DFT results

When Hf(NEtMe)4 adsorbed on GaN(0001), with NH2 on three in four of the top Ga atoms and NH3 on the rest (molecularly adsorbed at 0.95 per nm²) is calculated with r2SCAN+rVV10 (remark: the slab has an unscreened polarization field), the shortest nonbonded distance from adsorbate H to surface H is 2.15 Å, the largest change in Hf-N bond length on adsorption is 0.029 Å and the largest change in C-C bond length on adsorption is 0.010 Å.